First-principles data

According to ωB97M-V//ωB97X-D3(BJ), the electron-impact fragmentation of GeClI₂ gas into the cation GeI₂⁺ and the atomic anion Cl⁻ (remark: not checked against measurements) has a thermochemical threshold energy at 0 K of 7.59 eV. According to DD-PBE0 on HSE06 geometries, Cl on a lattice site in diamond (carbon) (defect charge +2, electron spin 1/2, point symmetry close to C_3v) has a net spin on all the C atoms of 0.81 electrons and a net spin on all the Cl atoms of 0.19 electrons. According to DFT (r2SCAN), an O atom (neighbours Ga at 1.83 Å (which has 4 O), Zn at 2.02 Å (4 O), In at 2.22 Å (5 O), In at 2.41 Å (6 O); 3.08 Å from the defect) at an O vacancy (charge +2; the missing O was bonded to 2 In, 1 Ga and 1 Zn; nearest metals Zn at 2.1 Å, In at 2.5 Å, In at 2.5 Å, Ga at 2.7 Å and In at 3.5 Å) in non-crystalline In–Ga–Zn oxide with [In]:[Ga]:[Zn] = 3:1:1 (remark: not checked against measurements; a learned potential made the glass; includes a lasting rearrangement of the glass; without the cell's charged background, about 0.2 eV higher per unit of positive charge; with the core hole its sign may differ) has an initial-state O 1s binding-energy shift (relative to its element's mean in the defect-free film) of 0.28 eV and an initial-state O 1s binding-energy shift (relative to the same atom without the defect) of 0.68 eV. According to transition-state theory on optB88-vdW//r2SCAN+rVV10, the reaction Ru(EtCp)2 → C14H17Ru* + H* (by C-H scission; Ru(EtCp)2 = bis(ethylcyclopentadienyl)ruthenium) on bare tungsten(110) (1.13 nm² surface unit cell, gas-phase pressure of 10 Pa) (remark: r2SCAN+rVV10 missed its lab check on sticking probabilities; crowded by its periodic images; the adsorbed molecule has a nearly broken bond) has a log10 of the net rate per site in s⁻¹, ignoring competing reactions (150 °C) of 4.2, a log10 of the net rate per site in s⁻¹, ignoring competing reactions (250 °C) of 4.1, a log10 of the net rate per site in s⁻¹, ignoring competing reactions (350 °C) of 4.1 and a log10 of the net rate per site in s⁻¹, ignoring competing reactions (450 °C) of 4.1. At the DFT (r2SCAN) level, substitutional S on the O site in bixbyite indium sesquioxide (ground-state structure at each charge state q) (remark: not checked against measurements) shows a relaxation volume (charge 0) of 13.8 Å³, a slope of the formation energy with tensile biaxial strain in the (001) plane (charge 0, minimum over orientations) of -171 meV/%, a slope of the formation energy with tensile biaxial strain in the (001) plane (charge 0, maximum over orientations) of -108 meV/%, a slope of the formation energy with tensile strain under uniaxial stress along [110] (charge 0, minimum over orientations) of -101 meV/% and a slope of the formation energy with tensile strain under uniaxial stress along [110] (charge 0, maximum over orientations) of -7 meV/%. According to LC-ωPBE-D3(BJ)/SMD//B3LYP-D4, the aqueous cleavage of the Si-Ge bond of SiH2(OH)-GeH3 (a cluster model of SiGe) by water (3 further explicit waters, in pure water, associative path) (remark: this method missed its lab check; ωB97M-V's barriers for Ge and SiGe are far above those from measured etch rates) has a Gibbs energy barrier at 25 °C (largest rise from the reactants or any minimum reached first) of 101.0 kJ/mol and a log10 of the Eyring rate per bond in s⁻¹ (25 °C, in pure water) of -4.9. According to r2SCAN+rVV10, OH-terminated amorphous InGaZnO₄ (restructured, HCl uptake of 3.4 molecules nm⁻²) (1.16 nm² slab cell) (remark: a rebuilt layer, which a real surface needn't reach; one patch of a glass that a learned potential made) has a mean Bader charge (added H bonded to 1 O) of 0.62 e and a mean H-O bond length (added H bonded to 1 O) of 0.998 Å. At the HSE06 ΔSCF on r2SCAN+rVV10 geometries level, a C atom (bonded to 3 H and C; one of 3 alike) of intact adsorbed AlEt3 on α-quartz SiO₂(0001) with a geminal silanol surface concentration of 9.7 × 10¹⁴ cm⁻² (adsorption density 0.70 nm⁻²) (remark: its lab check passed, but had no case like this) shows a core-level C 1s binding energy (from the vacuum level of the adsorbate-free surface, calibrated to one measured line) of 289.47 eV.